DFT results

* Cu5 La1 Y4 (space group No. 123): r2SCAN elastic constant C11 114 GPa, elastic constant C12 48.2 GPa, elastic constant C13 48.6 GPa, elastic constant C33 119 GPa, elastic constant C44 31.1 GPa, elastic constant C66 36.2 GPa
* B3 Ni1 Ta3 (space group No. 63): r2SCAN imaginary part of the dielectric constant due to interband transitions at 3 eV 17, imaginary part of the dielectric constant due to interband transitions at 5 eV 11
* Ba3 In1 Mg2 (space group No. 65): r2SCAN principal EFG component Vzz at the Mg site -0.22 ×10²¹ V/m², electric field gradient asymmetry η at the magnesium nucleus 0.92, size of the Mg NMR quadrupolar coupling CQ 1.05 MHz, highest Mg NQR frequency 0.281 MHz, principal EFG component Vzz at the In site 4.40 ×10²¹ V/m², electric field gradient asymmetry η at the indium nucleus 0.39
* Au7 Pd4 Pt1 (space group No. 164): r2SCAN color coordinate L* 83, CIELAB red-green coordinate a* 1, b* value 4, C* (CIELAB color) 5
* Ba1 Br1 P1 Sr1 (space group No. 160): r2SCAN+rVV10 ΔE_hull 7 meV per atom, E_coh per atom 4.13 eV/atom, volumetric mass density 4.10 g/cc
* Cu2InAlS4 (space group I-42m): r2SCAN principal EFG component Vzz at the Cu site -0.94 ×10²¹ V/m², electric field gradient asymmetry η at the copper nucleus 0.00, size of the Cu NMR quadrupolar coupling CQ 5.00 MHz, highest Cu NQR frequency 2.50 MHz, principal EFG component Vzz at the In site 4.24 ×10²¹ V/m², electric field gradient asymmetry η at the indium nucleus 0.00
* Au1 C1 Mn1 Y2 (space group No. 123): r2SCAN 450 nm reflectance 43 %, 550 nm reflectance 47 %, 633 nm reflectance 42 %, 650 nm reflectance 41 %
* Mn2Co4GaSn (space group R-3m): r2SCAN Fermi-level density of states g(EF) in the presence of SOC 0.54 per eV per atom
* Ag15 Ba2 Ga2 (space group No. 166): r2SCAN occupation n_5p per Ba atom 6.0, occupied Ba 5p band centre relative to EF -13.98 eV, occupation n_4d per Ag atom 9.9, occupied Ag 4d band centre relative to EF -4.88 eV, occupation n_4s per Ga atom 1.5, occupied Ga 4s band centre relative to EF -5.74 eV
* Au2 Mg3 Sr1 (space group No. 191): r2SCAN worst-axis ρ0λ 22.5 ×10⁻¹⁶ Ω m²
* Mg2 P1 Pd4 Pt2 (space group No. 139): r2SCAN (remark: elastically unstable) volumetric mass density 10.3 g/cc
* Al4 Ca3 Pd4 (space group No. 71): r2SCAN elastic constant C44 20.4 GPa, elastic constant C55 22.4 GPa, elastic constant C66 59.4 GPa